| Formula | Symmetry | System | Method | Result |
|---|---|---|---|---|
| C1 Pb1 Si1 Sn1 | Pmm2, no. 25 | - | PBEsol | density of states within about 0.2 eV of the Fermi level 0.269 states/eV per atom; mean Fermi velocity 8.698 10⁵ m/s |
| C5 Ge1 Si4 | P3m1, no. 156 | - | PET-OMat-S (machine-learned potential) | energy of formation -0.1 eV per atom |
| B1 C12 Co1 P1 | Ima2, no. 46 | - | PBE | net moment 0.0 μB per atom |
| Cd6 S1 Te6 Zn1 | Cm, no. 8 | biaxially strained by +0.5% in the (100) plane | PET-OMat-S+D3(BJ) (machine-learned potential) | volume 32 Å³ per atom |